DFT results

With MACE-MPA-0 (machine-learned potential), we obtain for MnAl2Te4 [No. 42] (under biaxial strain of -1.6% in the (001) plane) a volume of 31.8 Å³ per atom.
Calculations on Mg3ZnO4 [No. 221] (under biaxial strain of +0.8% in the (001) plane) with SCAN yield a volume of 9.4 Å³ per atom.
Calculations on Ag3Bi [No. 25] (with the lattice vectors of Ag3Sb) with PBEsol yield a calculated band gap of 0.00 eV.
Calculations on arsenic pentafluoride (AsF5) [No. 87] with PBE+D3(BJ) yield a density of 3.284 g/cm³, a mean distance to the nearest neighbour of 1.753 Å, a lattice constant a of 6.675 Å, a lattice constant c of 3.857 Å and a mean distance from the As site to its 6 nearest neighbours of 1.788 Å.
With PBE+D3(BJ), we obtain for Bi6TeSe5 [No. 156] (under biaxial strain of -1% in the (0001) plane) an energy relative to the unstrained cell of 1.456 meV/atom and a mean in-plane stress, positive in tension of -0.776 GPa.
Calculations on tetragonal hafnia (under biaxial strain of -2.4% in the (100) plane) with PET-MAD-S 1.6 (machine-learned potential) yield a lowest optical phonon at the zone centre (negative if imaginary) of -79.08 cm⁻¹.
Calculations on cubic cesium lead chloride with PBEsol yield a mean electron effective mass of 0.25 electron masses.
Calculations on GaSbP2 [No. 115] (1.5 GPa) with r²SCAN yield a volume of 24.0 Å³ per atom.
Calculations on a sheet of MoSSe with PBEsol yield an ionization potential of 5.61 eV.
Calculations on Ga2AlN3 [P3m1] (-1.5% biaxial strain in the (0001) plane, other dimensions held) with PBEsol yield a mean distance to the nearest neighbour of 1.902 Å, a shortest distance from Al to its first shell of neighbours of 1.884 Å and a longest distance from Al to its first shell of neighbours of 1.892 Å.
Calculations on LiAgIn2Te4 [I-4] with PET-OMat-S (machine-learned potential) yield a bulk modulus of 27 GPa.
With GFN1-xTB (tight binding), we obtain for GeSi3 [No. 160] ((0001) plane strained biaxially by +2.4%, remaining dimensions unchanged) a lowest optical phonon at the zone centre (negative if imaginary) of 82.82 cm⁻¹.